DFT results

Task: estimate the ωB97M(2) with measured sublimation enthalpies result for the reaction RhCl(CO)2(g) + Al(CH3)3(g) → Rh(s) + Al(CH3)2Cl(g) + 2 CO(g) + CH3(g) (remark: the same calculation in ωB97M-V missed its lab check).
Answer: ΔH_rxn(298 K) 0.26 eV

Q: What does transition-state theory on rev-vdW-DF2//r²SCAN+rVV10 give for HfCl4 adsorbed on a full inhibitor layer of aniline (bound by aniline + OH* → C6H6N* + H2O; 3.6 per nm²), less one molecule per cell, on wz-CoO(0001) with 5.7 bridging OH nm⁻², as a model of the native oxide on cobalt (1.40 nm² cell) (remark: not checked against measurements; this method nearly closes the oxide's gap; with estimated vibrations)?
A: The Arrhenius E_a for molecular desorption at 250 °C is 2.31 eV, the log10 of the molecular desorption rate constant in s⁻¹ at 150 °C is -9.7, the log10 of the molecular desorption rate constant in s⁻¹ at 250 °C is -4.4 and the log10 of the molecular desorption rate constant in s⁻¹ at 350 °C is -0.8.

Q: What does r2SCAN give for a freestanding [2-1-10]-oriented nanowire, 1.21 nm in diameter, of molybdenum phosphide in P-6m2 (26 atoms per repeat, as Mo13P13, 300 K, current along the wire, by projection on atomic spheres) (remark: magnetic here, unlike the bulk, perhaps spuriously; functionals differ widely on its moments; the k-mesh may miscount a channel)?
A: The proportion of the total ballistic conductance G_bal on atoms with reduced coordination is 58.0 %.

Q: What does r²SCAN+rVV10//rev-vdW-DF2 give for the surface reaction CH₃C(CH₃)NC(CH₃)(O)O_ads → CH₃C(CH₃)N_ads + CH₃C(O)O_ads over Cu(111) (remark: not checked against measurements)?
A: The reaction energy with each species adsorbed separately is -1.34 eV.

Task: estimate the PBE0-D3(BJ) result for the gas-phase reaction BiCl2(OtBu) → BiCl2 + OtBu (remark: not checked against measurements).
Answer: DH_298 (bond dissociation enthalpy) 242.6 kJ/mol and ΔrS(298 K, 1 bar) 182 J/(mol K)

Task: estimate the CCSD(T)//ωB97X-D3(BJ) result for the gas-phase dissociation POF2 → PF2 + O (remark: not checked against measurements).
Answer: 0 K bond dissociation energy 5.10 eV

Q: What does B2GP-PLYP-D3(BJ)//ωB97X-D3(BJ) give for the gas-phase dissociative ionization e⁻ + Mg(OH)(OEt) → Mg(OH) + OEt⁺ (rearranged) + 2 e⁻ (remark: not checked against measurements)?
A: The thermodynamic threshold energy at 0 K is 10.32 eV.

Task: estimate the optB88-vdW//r²SCAN+rVV10 result for HfCl4 adsorbed on a full inhibitor layer of 2,2,6,6-tetramethyl-3,5-heptanedione (enol) (bound by Hthd → C11H19O2* + ½ H2; 1.9 per nm²) on clean Ru(0001) (1.57 nm² cell) (remark: not checked against measurements).
Answer: molecular ΔE_ads (negative for binding) -0.63 eV